compound  symmetry  theory  frequency of the strongest IR mode [cm^-1]  infrared intensity I_IR of the strongest IR-active phonon [km/mol]  total infrared absorption intensity [km/mol]  highest infrared-active longitudinal optical mode frequency [cm^-1]
neodymium ferrite (NdFeO3)  Pnma  r2SCAN+U and HSE06  258  623  5247  648